{"formula": "Ba3CaTa2O9", "sg": "P-3m1", "case": "S substituting for O (next to 1 Ta), 11.1% S", "xc": "HSE06", "cell parameter a [Å]": 6.112, "c-axis length [Å]": 7.608, "mean nearest-neighbor distance d_NN of the dopant site [Å]": 2.493, "change in cell volume per atom [%]": 8.995}
{"formula": "Ta6Nb5", "sg": "C2/m", "case": "neutral Ta vacancy (site 3 of 3), 33-atom cell", "xc": "vdW-DF3-opt2", "density of electronic states g(E) within roughly 0.4 eV on either side of the Fermi level [states/eV per atom]": 1.329}
{"formula": "Pd2AuBi", "sg": "Fm-3m, #225", "case": "silicon-for-bismuth substitution, sublattice concentration 1/8", "xc": "HSE06", "remark": "doubtful", "substitution energy [eV]": -0.19}
{"formula": "LiNbO3-type zinc tin trioxide", "case": "copper-for-tin substitution, sublattice concentration 1/8", "xc": "HSE06", "remark": "doubtful", "computed largest energy gap near the Fermi level [eV]": 1.960, "experiment": "undoped ZnSnO3 (R3c): band gap = 3.4 eV"}
{"formula": "cadmium carbodiimide (CdCN2)", "sg": "R-3m, #166", "case": "nickel-for-cadmium substitution, sublattice concentration 1/8", "xc": "vdW-DF-cx", "total spin magnetic moment of the cell [Bohr magnetons]": 2, "maximum site-projected spin moment [Bohr magnetons]": 1.447}
{"formula": "RuCo2Ni2", "sg": "C2/m, #12", "case": "(100) surface, 7.2 Å thick layer", "xc": "PBEsol+DMFT", "largest long-lived d-shell local moment in the paramagnetic state [Bohr magnetons]": 0.873, "largest instantaneous d-shell magnetic moment [Bohr magnetons]": 1.650, "quasiparticle mass enhancement factor m*/m_b": 2.114}
{"formula": "Ta4CoP", "sg": "I422", "case": "As substituting for P, 1 in 4", "xc": "r²SCAN", "density of electronic states g(E) within roughly 0.4 eV on either side of the Fermi level [states/eV per atom]": 0.568}
{"formula": "ZrTaC", "sg": "C2/m, #12", "xc": "r²SCAN", "formation energy from the elements [eV/atom]": -0.70}